ordered ScAs₀.₂₅Sb₀.₇₅ (Cmmm), neutral H interstitial, 32 atoms per supercell, pure elements as reference by r²SCAN => defect formation energy 1.05 eV
ordered Cd₀.₅Hg₀.₅S₀.₂₅Te₀.₇₅ (Pmm2), neutral Cu interstitial, 32 atoms per supercell, pure elements as reference by SOGGA (remark: doubtful: it includes the strain energy of another functional's geometry) => defect formation energy 1.23 eV
Nb5BGe3 (P63/mcm), neutral Ge vacancy, 36-atom cell, from the pure elements by MACE-MPA-0 (machine-learned potential) => defect formation energy 2.89 eV
B₄P₃As (P3m1), neutral missing B atom (site 3 of 4), 32 atoms per supercell, pure elements as reference by mBEEF => defect formation energy 2.63 eV